Computed values

Within MS1, ScLaSbTe (R3m, no. 160) is found to have a volume of 29.7 Å^3/atom. Within SCAN, GaInAg₂GeO₆ (C2, no. 5) is found to have a volume of 13.6 Å^3/atom.